Simulation summary

Compound  Symmetry  Case  Method  Result
BiPd9Hf2  P4/mmm, #123  neutral hafnium antisite on the palladium site (HfPd) (site 2 of 4), supercell of 24 atoms  GGA-PBEsol  density of states N(E) averaged over approximately EF ± 0.4 eV 0.615 states/eV per atom
Cu3PdLa3  C2, #5  -  HSE  density of states N(E) averaged over approximately EF ± 0.4 eV 0.669 states/eV per atom
HfSnS2Te2  P3m1  neutral Sn-on-Hf antisite, 24-atom cell  HSE06+D3(BJ)  density of states N(E) averaged over approximately EF ± 0.4 eV 0.182 states/eV per atom
Cr2Zr2HfN5  C2/m, #12  neutral nitrogen vacancy (VN) (next to 2 Cr, 1 Hf and 3 Zr), supercell of 30 atoms  r²SCAN  density of states N(E) averaged over approximately EF ± 0.4 eV 0.314 states/eV per atom; spin polarization near EF 17.69 %; net magnetic moment of the simulation cell (spin only) 17.25 Bohr magnetons; maximum local spin moment 2.880 Bohr magnetons